Calculated properties

transfer of the cyclo-CH2CHCHCHCHCH ligand from the Ru adatom of Ru(cyclo-CH2CHCHCHCHCH)* to the Ru(0001) surface
functional: rev-vdW-DF2
remark: this method puts whole depositions too far uphill
reaction energy E_rxn, non-interacting separate adsorbates: -0.49 eV

gas-phase reaction Si(NMe2)3(OCH2CF3) → Si(NMe2)3 + OCH2CF3
functional: PBE0-D3(BJ)
Si-O bond length to the leaving ligand in the reactant: 1.663 Å
total Mayer-Wiberg bond order to the leaving ligand: 0.69
relaxed force constant of the breaking bond: 404 N/m
atoms-in-molecules (AIM) charge on the leaving ligand in the reactant: -0.85 e
electronic dissociation energy to unrelaxed fragments: 516 kJ mol⁻¹

clean RuAl(110), C atom (in CHO2; bonded to 2 O, and to 2 Ru of the surface) of reacted HCOOH (split into CHO2 (on Al and Ru) and H (on Ru)), coverage 1.00 × 10¹⁴ cm⁻²
functional: PBEsol ΔSCF on r2SCAN+rVV10 geometries
remark: its lab check passed, but had no case like this; other products may be lower
C 1s binding energy (referenced to the Fermi level, calibrated to one measured line): 286.69 eV

the gas-phase reaction HfCl3(NEtMe) → HfHCl3 + MeN=CHMe
functional: ωB97M(2)//PBE0-D3(BJ)
remark: not checked against measurements; the saddle lies below the separated products
single-step enthalpy barrier at 298 K: 176.0 kJ mol⁻¹

alpha-quartz O2Si, Pt_i, net spin moment: 0 μB for charge 0, 1 μB for charge -1
functional: HISS
remark: one charge is never the lowest (negative U); one vibration describes it poorly; from an extrapolated curve; such barriers missed their lab check, and real ones can be far lower
classical electron capture barrier at charge 0 from the configuration coordinate diagram: 0.06 eV
nonradiative electron capture barrier in the Marcus approximation, charge state 0 before capture: 0.03 eV

(10-10)-cut slab of B4 (wurtzite, P63mc) GaN with 4 cationic layers and vacuum on both sides, clean surface
functional: HSE06 on r2SCAN+rVV10 geometries
remark: not checked against measurements; the k-mesh can miss a band edge
depth of the bulk conduction band minimum below the mean vacuum level of the two faces: 3.29 eV

amorphous phase of In-Ga-Zn-O with 3:1:2 cation stoichiometry, O atom (bonded to 3 Ga; 2.81 Å from the defect) at an O vacancy (charge 0; the missing O was bonded to 2 In and 1 Ga; nearest metals Ga at 1.5 Å, In at 1.8 Å, In at 2.5 Å, Ga at 3.4 Å and Zn at 3.5 Å)
functional: HSE06 on r2SCAN geometries
remark: such values missed their lab check; a learned potential made the glass
electric quadrupole coupling constant C_Q of the O-17 nucleus: 6.48 MHz

an isolated pair of neutral Nb and Rh atoms, lowest electronic state found, positive if the Rh end is positive
functional: scalar-relativistic r2SCAN
dipole at 1.3 Å internuclear separation: -1.37 D
dipole at 1.4 Å internuclear separation: -1.66 D
dipole at 1.5 Å internuclear separation: -1.77 D
dipole at 1.6 Å internuclear separation: -1.32 D
dipole at 1.8 Å internuclear separation: -1.42 D
dipole at 2 Å internuclear separation: -1.46 D

O_i in a-In-Ga-O (In:Ga = 1:2), EF = E_CBM, μ_O = ½E(O2), peroxide site, bond lengths at q = 0: O(1)–Ga 1.95 Å, O(1)–In 2.25 Å, O(2)–Ga 1.97 Å, O(2)–In 2.30 Å
functional: HISS
remark: a learned potential made the glass; not checked against measurements, and a related check on crystals missed; one site in one model; includes a lasting rearrangement of the glass
formation energy at charge -2: -2.33 eV

In-Zn-O in the amorphous phase (In:Zn at. ratio 1:2), In atom (neighbours O at 2.11, 2.15, 2.16 and 2.17 Å; nearest metal Zn at 3.00 Å; 1.97 Å from the defect) with the most spin in its sphere at an O vacancy (charge +1; the missing O was bonded to 2 In and 2 Zn; nearest metals In at 2.0 Å, Zn at 2.3 Å, Zn at 2.5 Å, In at 2.7 Å and Zn at 3.2 Å)
functional: HSE06 on r2SCAN geometries
remark: a learned potential made the glass; it may ionize in a larger cell; this form is never the stable one in HSE06
Ns↑ − Ns↓ in the atom's PAW sphere: 0.078 electrons
p-projected spin density integrated over the atomic PAW sphere: 0.060 electrons
l = 2 spin population in the atom's PAW augmentation sphere: 0.014 electrons

SZn (space group P63mc, no. 186), slip along [0001] on the (10-10) plane, d = 2.20 Å between the atomic planes on either side of the cut
functional: HSE06 on r2SCAN geometries
remark: not checked against measurements; a relaxation didn't converge; the crystal came apart on this path, so it's no barrier to slip
unstable SFE with out-of-plane relaxation only: 1315 mJ/m²

NH2* on Si-terminated PtSi(011) (axis setting b < a < c), 1.58 nm² surface supercell
functional: r2SCAN+rVV10//rev-vdW-DF2
remark: not checked against measurements; the surface itself rearranges
average formation energy per adsorbed species at 10.1 per square nanometre, relative to NH3 and H2 in the gas phase: -0.76 eV